First-principles data

Sc4GeAsTe2 (space group P2/m) by r²SCAN+SOC → density of states N(E) averaged over approximately EF ± 0.4 eV 0.343 states/eV per atom
Sr3MnSnO7 (space group I4mm) by DFT-PBEsol (remark: not the ground state) → density of states N(E) averaged over approximately EF ± 0.4 eV 0.254 states/eV per atom, near-EF spin polarization 75.59 %, largest local magnetic moment (spin contribution) 2.452 μ_B